DFT results

| formula | system | theory | remark | Al solution energy with α-Al2O3 and H2O as reactants and monoclinic HfO2 as product [eV per Al] |
|---|---|---|---|---|
| a free-standing (101) film of 6 cation layers cut from tetragonal (P42/nmc) HfO2 | indexed on a 3.6 × 3.6 × 5.2 Å cell, with 2 H2O taken up on each face, doped with 1 Al for Hf and 1 interstitial H per 45 Å² cell, dopants in the second cation layer at the face with the lower vacuum level before doping | LDA on r²SCAN+rVV10 geometries | not checked against measurements; the doped film is only metastable | 0.661 |